| formula | space group | system | functional | remark | result |
|---|---|---|---|---|---|
| CaCdZnO3 | P3m1 | -3% biaxial strain in the (0001) plane | SevenNet-l3i5 (machine-learned potential) | - | energy relative to the unstrained cell 10.69 meV/atom; mean in-plane stress, positive in tension -3.761 GPa |
| TiTa2Si6 | No. 21 | -3% uniaxial strain along [010] | PET-MAD-S 1.6 (machine-learned potential) | - | energy relative to the unstrained cell 13.13 meV/atom; uniaxial stress, positive in tension -10.55 GPa |
| CdZn4Se5 | No. 119 | -2.4% biaxial strain in the (001) plane | Stillinger-Weber (force field) | - | energy relative to the unstrained cell 8.340 meV/atom; mean in-plane stress, positive in tension -2.316 GPa |
| ZnSnO3 | R3c | -3.6% biaxial strain in the (0001) plane, other dimensions held | PET-OMAD-S (machine-learned potential) | - | energy relative to the unstrained cell 44.63 meV/atom; mean in-plane stress, positive in tension -19.12 GPa |
| CuAu-ordered copper indium selenide | - | +2% uniaxial strain along [001] | PET-OMat-S (machine-learned potential) | - | energy relative to the unstrained cell 1.122 meV/atom; uniaxial stress, positive in tension 0.718 GPa |
| lonsdaleite elemental silicon | - | +4.5% biaxial strain in the (0001) plane | PBEsol | - | energy relative to the unstrained cell 52.55 meV/atom; mean in-plane stress, positive in tension 8.674 GPa |
| Al2TaNbN4O2 | No. 1 | +1% biaxial strain in the (001) plane | PBE | - | energy relative to the unstrained cell 1.478 meV/atom; mean in-plane stress, positive in tension 1.538 GPa |
| Pb3S2Se | No. 139 | +1% biaxial strain in the (001) plane | PBEsol | - | energy relative to the unstrained cell 2.397 meV/atom; mean in-plane stress, positive in tension 1.457 GPa |
| Cd6ZnS7 | No. 119 | -2% biaxial strain in the (110) plane | PET-OMat-S+D3(BJ) (machine-learned potential) | - | energy relative to the unstrained cell 3.280 meV/atom; mean in-plane stress, positive in tension -1.085 GPa |
| Sc4Co7Ge6 | Im-3m | +0.8% uniaxial strain along [111] | PET-OMAD-S (machine-learned potential) | - | energy relative to the unstrained cell 0.662 meV/atom; uniaxial stress, positive in tension 1.943 GPa |
| anatase titanium(IV) oxide | No. 141 | -1% uniaxial strain along [110] | PBEsol | - | energy relative to the unstrained cell 0.615 meV/atom; uniaxial stress, positive in tension -1.675 GPa |
| ScSnGeSbSe5 | No. 156 | +2% biaxial strain in the (0001) plane | r2SCAN0 | doubtful: it includes the strain energy of another functional's geometry | energy relative to the unstrained cell 16.86 meV/atom |
| Ga2AlN3 | No. 71 | -1% uniaxial strain along [100] | LDA | - | energy relative to the unstrained cell 1.308 meV/atom; uniaxial stress, positive in tension -4.767 GPa |
| BeTeO4 | No. 82 | +1.8% shear strain between [100] and [001] | r²SCAN | - | energy relative to the unstrained cell 0.293 meV/atom; shear stress 0.350 GPa |
| c-boron nitride | - | -2.4% uniaxial strain along [110] | non-SCC DFTB (tight binding) | - | energy relative to the unstrained cell 8.195 meV/atom; uniaxial stress, positive in tension -17.89 GPa |
| BaSr2Sn3O9 | No. 123 | +2.4% uniaxial strain along [110], other dimensions held | r²SCAN | - | energy relative to the unstrained cell 6.517 meV/atom; uniaxial stress, positive in tension 6.668 GPa |
| CaTiMoO6 | No. 149 | +1% uniaxial strain along [0001] | PET-MAD-S 1.6 (machine-learned potential) | - | energy relative to the unstrained cell 0.354 meV/atom; uniaxial stress, positive in tension 0.882 GPa |
| Cd2Ta2O7 | Fd-3m | +6.75% shear strain between [001] and [110] | PET-OMat-S+D3(BJ) (machine-learned potential) | - | energy relative to the unstrained cell 17.22 meV/atom; shear stress 6.278 GPa |
| H2CoSeO5 | C2/c | -1% biaxial strain in the (001) plane | PET-OMat-S (machine-learned potential) | - | energy relative to the unstrained cell 0.804 meV/atom; mean in-plane stress, positive in tension -1.182 GPa |
| W6Ag | No. 69 | -1.6% biaxial strain in the (100) plane | EAM (force field) | - | energy relative to the unstrained cell 11.65 meV/atom; mean in-plane stress, positive in tension -7.227 GPa |
| Pb4SSeTe2 | No. 160 | +3% biaxial strain in the (0001) plane | SevenNet-0 (machine-learned potential) | - | energy relative to the unstrained cell 9.347 meV/atom; mean in-plane stress, positive in tension 1.575 GPa |
| W4S3Se5 | P3m1 | +1% biaxial strain in the (0001) plane | PET-MAD-S 1.6+D3(BJ) (machine-learned potential) | - | energy relative to the unstrained cell 3.270 meV/atom; mean in-plane stress, positive in tension 2.596 GPa |
| Ta2O5 | Pmmn | +2.25% biaxial strain in the (001) plane | PBEsol | - | energy relative to the unstrained cell 22.67 meV/atom; mean in-plane stress, positive in tension 11.38 GPa |
| Mg2Cd2HgSe5 | No. 156 | +3% biaxial strain in the (11-20) plane, other dimensions held | MACE-MPA-0 (machine-learned potential) | - | energy relative to the unstrained cell 14.27 meV/atom; mean in-plane stress, positive in tension 2.465 GPa |